First-principles data

cubic SiO2 in Ia-3d / r²SCAN / ΔE_hull 14 meV/atom / cohesive energy per atom 6.46 eV atom⁻¹ / ρ 2.30 g cm⁻³; vs experiment: SiO2 (hexagonal quartz-like): density 2.65 g/cm³; SiO2 (phase not stated): cohesive energy 1864.9 kJ/mol (enthalpy of atomisation at 298 K)
monoclinic VMgCsO4 in P21/m / r²SCAN / ΔE_hull 35 meV/atom / cohesive energy per atom 5.29 eV atom⁻¹ / ρ 3.18 g cm⁻³
triclinic C9H6S2 in P-1 / r2SCAN+rVV10 / ΔE_hull 180 meV/atom / cohesive energy per atom 5.20 eV atom⁻¹ / ρ 1.56 g cm⁻³
rhombohedral SnFeLa2O6 in R-3 / r2SCAN+U / ΔE_hull 49 meV/atom / ρ 6.91 g cm⁻³ / E_form (SOC) -2.811 eV atom⁻¹